MACE-MPA-0 (machine-learned potential) predicts that the neutral Mo vacancy (site 1 of 2) in Mo3Ta5 (space group P4/mmm, #123) (supercell size: 32 atoms, chemical potential limit: Mo-rich) has a ΔE_f of 3.1 eV. DFT-LDA gives the (110) surface of Ir4PdSc5 (space group P4/mmm, #123) (4.5 Å thick) (remark: doubtful: it includes the strain energy of another functional's geometry) a specific surface energy of 2.1 J/m^2. DFT-LDA predicts that InN2Sc3 (space group P63/mmc, #194) has a density of states within about 0.4 eV of the Fermi energy of 0.367 states/eV per atom. GGA-PBEsol predicts that Ti substituting for Y in Y2HfP3 (space group P-3m1) (1 in 8) has a density of states within about 0.4 eV of the Fermi energy of 0.322 states/eV per atom. GGA-PBEsol gives the (100) surface of In2NiSc2Sn4 (space group Cmmm, #65) (4.2 Å thick) a vacuum work function of 4.2 eV. HSE predicts that BaPb3Se3S (space group I4/mmm) has a formation energy from the elements of -1.0 eV atom⁻¹. HSE gives the (100) surface of Ca2InPt2 (space group C2/c, #15) (14.5 Å thick) a vacuum work function of 3.3 eV. r²SCAN gives the neutral Li vacancy in Cl6LiLuRb2 (space group Fm-3m, #225) (simulation box of 40 atoms) (remark: doubtful) a net spin magnetization integrated over the cell of 0.985 μ_B. r²SCAN gives the (110) surface of La3RhAu (space group Cmcm) (11.7 Å film) an average nearest-neighbor distance ⟨d_NN⟩ of 2.811 Å, a height difference between the highest and lowest nuclei in the film of 10.23 Å and a smallest interatomic separation of 2.562 Å. GGA-PBEsol gives a neutral Se-on-Hg antisite (site 4 of 5) in CdHg5SeTe5 (space group P1) (24-atom cell, from the pure elements) a ΔE_f of 1.5 eV. r²SCAN+D3(BJ)-ATM predicts that the (100) surface of AgAs2PdSr (space group P4/nmm, #129) (4.4 Å thick) has a density of states within about 0.2 eV of the Fermi energy of 0.430 states/eV per atom. r²SCAN gives a substitutional Cd impurity at the Mg site in Ag2Au5Mg (space group C2/m, #12) (site fraction 1/4) a density of states within about 0.4 eV of the Fermi energy of 0.272 states/eV per atom. GGA-PBEsol predicts that the (100) surface of SnZr2 (space group Pnma, #62) (5.9 Å thick) has a vacuum work function of 3.9 eV. HISS gives a substitutional F impurity at the O site in Cl5Cs2IrO (space group Cmcm, #63) (site fraction 1/4) a computed E_gap (HOMO-LUMO) of 2.626 eV, a net spin magnetization integrated over the cell of 7 μ_B and a maximum site-projected spin moment of 0.891 μ_B. HSE predicts that the (100) surface of BiCsMg (space group P4/nmm, #129) (5.0 Å thick) has a conduction band minimum below the vacuum level of 1.5 eV. GGA-PBEsol predicts that the neutral Se self-interstitial in Se4SiY5 (space group I4/m, #87) (30-site supercell, all Δμ = 0 relative to the elemental phases) has a ΔE_f of 2.0 eV. HSE predicts that a substitutional Ga impurity at the Ir site in B2 AlIr (site fraction 1/16) has a density of states within about 0.4 eV of the Fermi energy of 0.209 states/eV per atom. GGA-PBEsol gives Co2Cr2TaV3 (space group I4mm, #107) a formation energy from the elements of -0.1 eV atom⁻¹. r²SCAN+D4 gives neutral antisite P on the S sublattice in a sheet of Ag2CdP2S6 (simulation box of 33 atoms) a net spin magnetization integrated over the cell of 1 μ_B and a maximum site-projected spin moment of 0.333 μ_B. r²SCAN predicts that the (100) surface of Ba2MgB2S6 (space group C2/m) (9.9 Å film) has a conduction band minimum below the vacuum level of 2.2 eV. GGA-PBEsol gives Ba2SnTe3 (space group P-3m1, #164) a hole effective mass (harmonic mean over directions) of 0.625 m_0, a Voigt–Reuss–Hill shear modulus of 18.84 GPa, an aggregate Young's modulus Y (VRH) of 48.10 GPa, an elastic stiffness c11 of 58.67 GPa and an elastic stiffness c12 of 17.49 GPa. GGA-PBEsol predicts that Pt substituting for Au (next to 9 Au and 3 Zn) in Au3Zn (space group R-3m) (8.33% Pt) (remark: doubtful) has a density of states within about 0.4 eV of the Fermi energy of 0.346 states/eV per atom. MS0 predicts that neutral antisite Sb on the As sublattice in As2Bi3SbY6 (space group P-1, #2) (simulation box of 36 atoms) has a density of states within about 0.4 eV of the Fermi energy of 0.155 states/eV per atom. r²SCAN gives the neutral Pt vacancy (next to 8 Pt and 4 W) in NiPt6W (space group P4/mmm, #123) (simulation box of 32 atoms) a density of states within about 0.4 eV of the Fermi energy of 0.768 states/eV per atom, a degree of spin polarisation around E_F of -24.26 % and a maximum site-projected spin moment of 1.043 μ_B.